Relaxed structures from a DFT study of Cl on P's site in InAl3P4 (P-43m)

They can include metastable forms and reference structures, such as a clean host or a free molecule. Learned potentials proposed many of the starting structures, and made any amorphous part.

A periodic cell (Al18ClIn6P23, charge +2), relaxed in DD-RSH-CAM:
48
Lattice="-5.5794 -5.5794 5.5794 -5.5794 5.5794 5.5794 -5.5794 0 -11.1589" pbc="T T T"
P -7.05 -1.467 -9.665
P -7.044 1.432 -7.019
Al -8.225 -2.645 -5.726
In -5.565 0.005 -5.553
Al -8.376 2.781 -5.563
Cl -9.695 -4.085 -4.119
P -7.036 -1.465 -4.103
P -9.701 1.452 -4.125
Al -8.367 0.02 -2.793
Al -2.8 -0.002 -2.8
Al -11.138 2.781 -2.8
Al -5.568 2.783 -2.772
Al -11.307 -2.645 -2.653
P -7.033 -4.103 -1.462
P -15.242 -1.467 -1.474
P -9.675 -1.47 -1.468
P -4.117 -1.454 -1.462
P -12.596 1.434 -1.466
P -7.036 1.458 -1.46
P -9.717 4.114 -1.441
Al -8.37 -2.801 0.022
In -11.118 0.007 0.004
In -5.586 -0.009 -0.013
Al -8.346 2.783 0.012
P -12.589 -1.466 1.428
P -4.136 1.453 1.446
P -9.705 -4.119 1.465
P -7.038 -1.455 1.451
P -9.68 1.452 1.455
P -7.033 4.136 1.457
Al -5.58 -2.79 2.758
Al -8.356 -0.002 2.793
Al -2.813 0.022 2.777
Al -11.124 2.778 2.781
Al -5.587 2.782 2.77
Al -13.785 -0.153 2.941
P -7.051 -4.086 4.111
P -9.697 -1.451 4.118
P -4.146 -1.447 4.108
P -7.034 1.467 4.12
In -5.763 5.398 5.393
Al -8.401 -2.789 5.584
In -11.15 -0.01 5.576
In -5.581 0.026 5.571
Al -8.381 2.782 5.567
P -7.049 -1.439 7.009
P -9.707 1.462 7.024
Al -8.381 0.023 8.346

A periodic cell (Al18ClIn6P23, charge +1, net moment 1 μB), relaxed in DD-RSH-CAM:
48
Lattice="-5.5794 -5.5794 5.5794 -5.5794 5.5794 5.5794 -5.5794 0 -11.1589" pbc="T T T"
P -7.062 -1.491 -9.654
P -7.056 1.426 -6.985
Al -7.889 -2.324 -6.09
In -11.158 0.007 -5.566
Al -8.371 2.782 -5.555
In -5.578 -0.025 -5.532
P -7.051 -1.489 -4.076
P -9.694 1.449 -4.125
Cl -9.843 -4.251 -3.898
Al -8.375 0.004 -2.794
Al -2.81 -0.006 -2.797
Al -11.147 2.767 -2.781
Al -5.587 2.781 -2.77
Al -11.28 -2.717 -2.647
P -7.046 -4.121 -1.456
P -15.247 -1.479 -1.466
P -9.677 -1.485 -1.465
P -4.124 -1.471 -1.459
P -12.565 1.367 -1.508
P -7.038 1.439 -1.453
P -9.718 4.081 -1.407
Al -8.371 -2.805 0.02
In -11.132 -0.033 0.013
In -5.574 -0.011 -0.003
Al -8.347 2.761 0.024
P -7.036 -1.465 1.449
P -4.124 1.458 1.446
P -9.71 -4.113 1.468
P -12.624 -1.453 1.462
P -9.688 1.429 1.46
P -7.038 4.122 1.468
Al -5.584 -2.816 2.746
Al -8.356 -0.013 2.796
Al -2.809 0.005 2.796
Al -11.136 2.757 2.784
Al -5.585 2.769 2.779
Al -13.875 -0.126 2.938
P -7.047 -4.105 4.112
P -9.701 -1.461 4.115
P -4.194 -1.429 4.066
P -7.033 1.449 4.128
In -5.772 5.371 5.409
Al -8.396 -2.798 5.574
In -11.164 -0.024 5.573
Al -8.38 2.77 5.571
P -7.027 -1.492 7.01
P -9.704 1.43 7.02
Al -8.367 -0.028 8.334

A periodic cell (Al18ClIn6P23), relaxed in DD-RSH-CAM:
48
Lattice="-5.5794 -5.5794 5.5794 -5.5794 5.5794 5.5794 -5.5794 0 -11.1589" pbc="T T T"
P -6.922 1.419 -7.087
P -9.679 4.057 -7.049
Al -8.226 -2.437 -5.763
In -5.423 0.034 -5.559
Al -8.307 2.725 -5.635
In -10.652 5.335 -5.075
Cl -9.864 -3.139 -4.292
P -6.97 -1.348 -4.116
P -9.702 1.478 -4.119
Al -5.628 -2.816 -2.779
Al -8.361 0.056 -2.77
Al -5.508 2.724 -2.756
Al -11.231 2.728 -2.741
Al -11.337 -2.445 -2.636
Al -2.646 -0.002 -2.648
P -7.221 -4.222 -1.643
P -4.13 -1.48 -1.464
P -9.688 -1.368 -1.379
P -12.719 1.429 -1.385
P -7.001 1.44 -1.405
P -9.724 3.984 -1.398
Al -8.351 -2.837 -0.027
In -5.549 -0.046 0.038
In -11.2 0.029 0.093
Al -8.351 2.745 0.063
P -4.105 1.489 1.424
P -9.565 -4.152 1.535
P -12.546 -1.6 1.45
P -7.036 -1.508 1.465
P -9.71 1.446 1.516
P -7.025 4.126 1.469
Al -14.18 -0.291 2.557
Al -2.745 0.046 2.688
Al -8.371 -0.044 2.793
Al -5.578 2.782 2.781
Al -5.617 -2.848 2.851
P -4.14 -1.329 4.001
P -9.671 -1.487 4.144
P -7.052 1.451 4.097
P -6.79 -4.268 4.378
In -11.251 -0.008 5.476
Al -8.29 -2.829 5.563
In -5.577 0.041 5.568
Al -8.395 2.763 5.566
P -7.136 -1.314 7.028
P -9.811 1.458 6.984
P -7.057 4.055 7.04
Al -8.515 0.049 8.366

A periodic cell (Al18ClIn6P23, charge +1, net moment 1 μB), relaxed in DD-RSH-CAM with forces of up to 0.13 eV/Å left:
48
Lattice="-5.5794 -5.5794 5.5794 -5.5794 5.5794 5.5794 -5.5794 0 -11.1589" pbc="T T T"
P -7.058 -1.476 -9.667
P -7.041 1.442 -7.026
Al -8.224 -2.626 -5.724
In -5.566 0.002 -5.574
Al -8.371 2.788 -5.572
Cl -9.654 -4.034 -4.078
P -7.023 -1.449 -4.104
P -9.702 1.448 -4.128
Al -8.364 0.023 -2.793
Al -2.796 0.008 -2.797
Al -11.145 2.789 -2.797
Al -5.562 2.782 -2.776
Al -11.301 -2.629 -2.655
P -7.034 -4.112 -1.455
P -15.244 -1.473 -1.478
P -9.677 -1.453 -1.458
P -4.12 -1.453 -1.463
P -12.6 1.445 -1.466
P -7.028 1.458 -1.456
P -9.706 4.109 -1.442
Al -8.369 -2.798 0.018
In -11.141 0.001 0
In -5.573 -0.003 -0.008
Al -8.345 2.778 0.014
P -12.593 -1.469 1.439
P -7.035 -1.448 1.448
P -4.128 1.456 1.445
P -9.706 -4.123 1.451
P -9.696 1.45 1.452
P -7.033 4.138 1.457
Al -5.585 -2.789 2.764
Al -8.356 0.008 2.792
Al -2.802 0.011 2.777
Al -11.134 2.776 2.785
Al -5.581 2.788 2.773
Al -13.807 -0.142 2.92
P -7.049 -4.091 4.11
P -9.695 -1.445 4.117
P -4.143 -1.441 4.102
P -7.03 1.469 4.123
In -5.767 5.378 5.389
Al -8.39 -2.789 5.578
In -11.149 -0.007 5.581
In -5.583 0.013 5.567
Al -8.381 2.786 5.571
P -7.052 -1.434 7.012
P -9.711 1.46 7.03
Al -8.381 0.013 8.355

A periodic cell (Al18ClIn6P23, charge +1, net moment 1 μB), relaxed in HSE06:
48
Lattice="-5.5794 -5.5794 5.5794 -5.5794 5.5794 5.5794 -5.5794 0 -11.1589" pbc="T T T"
P -7.044 -1.46 -9.684
P -7.019 1.438 -7.064
Al -8.285 -2.638 -5.713
In -5.566 0.009 -5.567
Al -8.363 2.762 -5.593
Cl -9.827 -3.896 -4.252
P -7.033 -1.465 -4.126
P -9.699 1.447 -4.136
Al -8.358 -0.002 -2.796
Al -2.793 -0.01 -2.812
Al -11.159 2.764 -2.799
Al -5.582 2.791 -2.782
Al -11.283 -2.636 -2.723
P -7.034 -4.077 -1.466
P -15.25 -1.467 -1.475
P -9.689 -1.464 -1.474
P -4.12 -1.448 -1.471
P -7.041 1.448 -1.471
P -12.623 1.439 -1.443
P -9.769 4.07 -1.416
Al -8.377 -2.798 0.011
In -11.126 0.004 0.002
In -5.605 -0.022 -0.032
Al -8.348 2.794 -0.006
P -12.564 -1.512 1.375
P -7.048 -1.45 1.447
P -9.684 1.44 1.449
P -4.155 1.459 1.422
P -9.697 -4.134 1.463
P -7.023 4.138 1.453
Al -5.58 -2.783 2.741
Al -2.812 0.04 2.749
Al -8.37 -0.005 2.787
Al -11.131 2.778 2.772
Al -5.595 2.782 2.77
Al -13.44 -0.528 3.284
P -7.05 -4.081 4.099
P -9.696 -1.45 4.11
P -4.157 -1.413 4.08
P -7.042 1.463 4.117
In -5.755 5.418 5.388
In -11.167 -0.005 5.548
Al -8.406 -2.783 5.572
In -5.586 0.035 5.566
Al -8.386 2.788 5.559
P -7.074 -1.409 6.995
P -9.712 1.464 7.014
Al -8.394 0.041 8.351

A periodic cell (Al18ClIn6P23, charge +1, net moment 1 μB), relaxed in DD-RSH-CAM:
48
Lattice="-5.5794 -5.5794 5.5794 -5.5794 5.5794 5.5794 -5.5794 0 -11.1589" pbc="T T T"
P -7.044 -1.461 -9.681
P -7.019 1.439 -7.066
Al -8.288 -2.64 -5.712
In -5.567 0.007 -5.566
Al -8.363 2.762 -5.594
Cl -9.828 -3.892 -4.253
P -7.037 -1.469 -4.123
P -9.696 1.448 -4.133
Al -8.357 -0.002 -2.795
Al -2.791 -0.01 -2.811
Al -11.16 2.764 -2.799
Al -5.58 2.789 -2.783
Al -11.282 -2.638 -2.726
P -7.038 -4.075 -1.471
P -15.247 -1.467 -1.475
P -9.686 -1.469 -1.478
P -4.118 -1.451 -1.473
P -7.044 1.452 -1.472
P -12.625 1.441 -1.445
P -9.766 4.067 -1.418
Al -8.377 -2.799 0.01
In -11.125 0.003 0
In -5.605 -0.021 -0.032
Al -8.349 2.793 -0.003
P -12.565 -1.515 1.378
P -7.051 -1.453 1.449
P -4.152 1.462 1.426
P -9.693 -4.134 1.466
P -9.682 1.441 1.452
P -7.025 4.136 1.455
Al -5.581 -2.784 2.741
Al -2.811 0.039 2.75
Al -8.37 -0.006 2.787
Al -11.131 2.779 2.771
Al -5.594 2.783 2.771
Al -13.453 -0.517 3.271
P -7.051 -4.079 4.099
P -9.694 -1.453 4.107
P -4.155 -1.415 4.078
P -7.046 1.466 4.114
In -5.745 5.428 5.399
In -11.167 -0.004 5.546
Al -8.406 -2.784 5.572
In -5.586 0.036 5.566
Al -8.384 2.789 5.56
P -7.076 -1.411 6.996
P -9.71 1.467 7.016
Al -8.394 0.041 8.351

A periodic cell (Al18ClIn6P23, charge +1, atomic moments summing to 0.2 μB), relaxed in r2SCAN:
48
Lattice="-5.5794 -5.5794 5.5794 -5.5794 5.5794 5.5794 -5.5794 0 -11.1589" pbc="T T T"
P -7.047 -1.463 -9.687
P -7.022 1.44 -7.06
Al -8.279 -2.641 -5.717
In -5.566 0.007 -5.566
Al -8.369 2.765 -5.592
Cl -9.817 -3.895 -4.242
P -7.039 -1.467 -4.124
P -9.7 1.447 -4.134
Al -8.359 -0.001 -2.795
Al -2.796 -0.007 -2.814
Al -11.16 2.767 -2.799
Al -11.281 -2.646 -2.726
P -7.039 -4.073 -1.468
P -15.255 -1.468 -1.478
P -9.694 -1.466 -1.48
P -4.12 -1.447 -1.473
P -7.038 1.449 -1.473
P -12.62 1.435 -1.447
P -9.768 4.069 -1.419
Al -8.382 -2.795 0.007
In -11.122 0.004 0.007
In -5.609 -0.026 -0.031
Al -8.343 2.797 -0.009
P -12.569 -1.511 1.375
P -7.051 -1.456 1.45
P -4.151 1.456 1.419
P -9.7 -4.129 1.462
P -9.679 1.447 1.451
P -7.024 4.139 1.457
Al -5.58 -2.783 2.746
Al -2.807 0.041 2.748
Al -11.163 -2.78 2.799
Al -8.369 -0.004 2.784
Al -11.133 2.779 2.772
Al -5.594 2.777 2.764
Al -13.433 -0.533 3.291
P -7.05 -4.082 4.099
P -9.687 -1.452 4.111
P -4.151 -1.413 4.081
P -7.046 1.467 4.112
In -5.75 5.423 5.396
In -11.168 -0.007 5.543
Al -8.4 -2.783 5.575
In -5.588 0.036 5.563
Al -8.392 2.785 5.558
P -7.07 -1.409 6.999
P -9.717 1.463 7.017
Al -8.396 0.04 8.35
